Simulation summary

compound; symmetry; system; method; remark; result
a-Ga-Zn-O (cation ratio Ga:Zn = 2:1); -; "Zn atom (with a share of the trapped electrons; neighbours O at 1.94 and 2.04 Å; nearest metal Zn at 2.33 Å; 2.61 Å from the defect) at interstitial H (charge -1; as a hydroxyl; nearest metals Zn at 2.4 Å, Zn at 2.5 Å, Zn at 2.6 Å, Zn at 2.8 Å and Ga at 2.8 Å)"; r2SCAN ΔSCF; "not checked against measurements; a learned potential made the glass; metals trap two of the electrons, and in HSE06 such forms are almost never as stable as charge +1; includes a lasting rearrangement of the glass; without the cell's charged background, about 0.2 eV higher per unit of positive charge"; XPS chemical shift ΔEb of the Zn 2p level relative to its mean in the defect-free film -0.27 eV
In-Ga-Zn oxide (amorphous, 2:1:2 metal atomic ratio); -; "Zn atom (neighbours O at 1.88, 1.92, 2.07 and 2.17 Å; nearest metal In at 2.89 Å), defect-free, quenched sample 1"; HSE06 ΔSCF on r2SCAN geometries; "not checked against measurements; a learned potential made the glass"; XPS chemical shift ΔEb of the Zn 2p level relative to its mean in the defect-free film -0.05 eV
a-InGaZnO4 model prepared by cooling at 270 K/ps; -; "Zn atom (with a share of the trapped electrons; neighbours O at 1.98, 2.05 and 2.23 Å; nearest metal In at 2.66 Å; 1.99 Å from the defect) at an O vacancy holding one H (charge -1; as H on metal; the missing O was bonded to 2 In, 1 Ga and 1 Zn; nearest metals In at 1.9 Å, Ga at 1.9 Å, Zn at 2.0 Å, In at 2.7 Å and Ga at 3.6 Å)"; LAK ΔSCF on r2SCAN geometries; "not checked against measurements; a learned potential made the glass; it may ionize in a larger cell; metals trap two of the electrons, and in HSE06 such forms are almost never as stable as charge +1; without the cell's charged background, about 0.2 eV higher per unit of positive charge"; XPS chemical shift ΔEb of the Zn 2p level relative to its mean in the defect-free film 0.17 eV
In-Ga-Zn oxide (amorphous, 5:1:6 metal atomic ratio); -; "Zn atom (neighbours O at 1.95, 1.99, 2.02 and 2.04 Å; nearest metal Ga at 3.11 Å), defect-free, quenched sample 4"; LAK ΔSCF on r2SCAN geometries; "not checked against measurements; a learned potential made the glass"; XPS chemical shift ΔEb of the Zn 2p level relative to its mean in the defect-free film -0.28 eV
In-Ga-Zn oxide (amorphous, 1:3:2 metal atomic ratio); -; "Zn atom (with a share of the trapped electrons; neighbours O at 1.99, 2.08 and 2.16 Å; nearest metal Ga at 2.52 Å; 1.64 Å from the defect) at an O vacancy (charge 0; the missing O was bonded to 1 In, 1 Ga and 1 Zn; nearest metals Ga at 1.4 Å, Zn at 1.6 Å, In at 2.4 Å, Ga at 3.1 Å and In at 3.4 Å)"; LAK ΔSCF on r2SCAN geometries; "not checked against measurements; a learned potential made the glass"; XPS chemical shift ΔEb of the Zn 2p level relative to its mean in the defect-free film -0.16 eV
amorphous Ga-Zn oxide (Ga:Zn = 1:5); -; "Zn atom (with a share of the trapped electrons; neighbours O at 1.94, 2.00 and 2.16 Å; nearest metal Zn at 2.54 Å; 3.7 Å from the defect) at interstitial H (charge -1; as a hydroxyl; nearest metals Zn at 2.4 Å, Zn at 2.4 Å, Zn at 2.6 Å, Zn at 2.6 Å and Zn at 3.3 Å)"; LAK ΔSCF on r2SCAN geometries; "not checked against measurements; a learned potential made the glass; it may ionize in a larger cell; metals trap two of the electrons, and in HSE06 such forms are almost never as stable as charge +1; includes a lasting rearrangement of the glass; without the cell's charged background, about 0.2 eV higher per unit of positive charge"; XPS chemical shift ΔEb of the Zn 2p level relative to its mean in the defect-free film -0.13 eV
In-Ga-Zn oxide (amorphous, 2:1:1 metal atomic ratio); -; "Zn atom (neighbours O at 1.89, 1.94 and 1.98 Å; H at 1.67 Å; nearest metal Zn at 2.99 Å; 1.67 Å from the defect) at an O vacancy holding one H (charge -1; as H on metal; the missing O was bonded to 3 In and 1 Zn; nearest metals Zn at 1.8 Å, In at 2.2 Å, In at 2.7 Å, In at 2.8 Å and In at 3.4 Å)"; HSE06 ΔSCF on r2SCAN geometries; "not checked against measurements; a learned potential made the glass; it may ionize in a larger cell; metals trap two of the electrons, and in HSE06 such forms are almost never as stable as charge +1; without the cell's charged background, about 0.2 eV higher per unit of positive charge"; XPS chemical shift ΔEb of the Zn 2p level relative to its mean in the defect-free film 0.28 eV
In-Ga-Zn oxide (amorphous, 1:1:4 metal atomic ratio); -; "Zn atom (neighbours O at 1.94, 1.99 and 2.01 Å; H at 1.67 Å; nearest metal Zn at 2.76 Å; 1.67 Å from the defect) at interstitial H (charge -1; as H on metal; nearest metals Zn at 1.7 Å, Zn at 1.7 Å, In at 2.8 Å, Ga at 3.0 Å and Zn at 3.4 Å)"; r2SCAN ΔSCF; "not checked against measurements; a learned potential made the glass; usually not the lowest form at this charge; without the cell's charged background, about 0.2 eV higher per unit of positive charge"; XPS chemical shift ΔEb of the Zn 2p level relative to its mean in the defect-free film 0.03 eV
In-Ga-Zn oxide (amorphous, 5:1:3 metal atomic ratio); -; "Zn atom (neighbours O at 1.93, 2.02 and 2.06 Å; H at 1.64 Å; nearest metal Zn at 2.74 Å; 1.64 Å from the defect) at an O vacancy holding one H (charge +1; as H on metal; the missing O was bonded to 2 In and 2 Zn; nearest metals Zn at 1.7 Å, In at 2.5 Å, In at 2.7 Å, Zn at 2.8 Å and Ga at 3.1 Å)"; LAK ΔSCF on r2SCAN geometries; "not checked against measurements; a learned potential made the glass; includes a lasting rearrangement of the glass; without the cell's charged background, about 0.2 eV higher per unit of positive charge"; XPS chemical shift ΔEb of the Zn 2p level relative to its mean in the defect-free film 0.36 eV
wurtzite zinc monoxide; P6_3mc; sulfur-vacancy pair (S_O–V_O), charge 0, atom: Zn with 2 O at 2.00 Å, 1 S at 2.27 Å and 2 Zn at 2.63 to 2.64 Å, 1.6 Å from the defect; HSE06 ΔSCF on r2SCAN geometries; such values missed their lab check, which had only other elements; Zn 2p core-level shift relative to the perfect crystal 0.52 eV
In-Ga-Zn oxide (amorphous, 3:1:1 metal atomic ratio); -; "Zn atom (neighbours O at 1.90, 1.91, 1.98 and 2.11 Å; nearest metal In at 3.06 Å; 2.87 Å from the defect) at interstitial H (charge +1; as a hydroxyl; nearest metals In at 2.6 Å, In at 2.7 Å, Zn at 2.9 Å, In at 2.9 Å and In at 3.1 Å)"; r2SCAN ΔSCF; "not checked against measurements; a learned potential made the glass; without the cell's charged background, about 0.2 eV higher per unit of positive charge"; XPS chemical shift ΔEb of the Zn 2p level relative to its mean in the defect-free film 0.38 eV
a-In-Zn-O (cation ratio In:Zn = 1:1); -; "Zn atom (neighbours O at 1.95, 1.96, 2.05 and 2.18 Å; H at 1.83 Å; nearest metal Zn at 2.76 Å; 1.83 Å from the defect) at an O vacancy holding one H (charge -1; as H on metal; the missing O was bonded to 3 In and 1 Zn; nearest metals In at 1.7 Å, In at 2.3 Å, In at 2.5 Å, In at 2.5 Å and Zn at 3.5 Å)"; LAK ΔSCF on r2SCAN geometries; "not checked against measurements; a learned potential made the glass; it may ionize in a larger cell; metals trap two of the electrons, and in HSE06 such forms are almost never as stable as charge +1; without the cell's charged background, about 0.2 eV higher per unit of positive charge"; XPS chemical shift ΔEb of the Zn 2p level relative to its mean in the defect-free film -0.25 eV